Simulation summary

compound	symmetry	case	theory	remark	defect formation enthalpy ΔH_f [eV]
Pd6YCa	#123	neutral point defect Y_Pd (next to 4 Ca and 8 Pd), supercell size: 32 atoms, reference: pure elements	HSE	doubtful: it includes the strain energy of another functional's geometry	-0.75